Compound, Space group, System, Functional, Remark, Specific surface energy [J m-2]
Li4Ba3As4, Immm, (110) surface plane, r2SCAN, -, 0.55
Fe2Zn, P-3m1, (11-20) surface plane, r2SCAN, -, 1.90
ZnMoO4, P2/c, (120) surface, r²SCAN+rVV10, -, 0.93
BeGeN2, Pna21, (110) surface plane, r2SCAN, may be polar, 2.24
NaLaScSbO6, P21, (111) surface plane, r2SCAN, -, 1.26
MnFe4Ga, P3m1, (01-11) surface plane, r2SCAN, -, 2.06
NaNi2H3S2O10, C2/m, (001) surface, r²SCAN+U, -, 0.37
Rb2OsO2F4, I4/mmm, (301) surface, r²SCAN+rVV10, -, 0.25
BaSi6N8, Imm2, (110) surface plane, r²SCAN+rVV10, may be polar, 2.71
TaSb2 (tantalum diantimonide), C2/m, (20-1) surface plane, r2SCAN, -, 0.80
In2S3 (indium sulphide), I41md, (112) surface plane, r²SCAN+rVV10, perhaps lowered by a distortion, 0.53
Cs2S3 (dicesium trisulfide), Cmc21, (112) surface plane, r²SCAN+rVV10, -, 0.29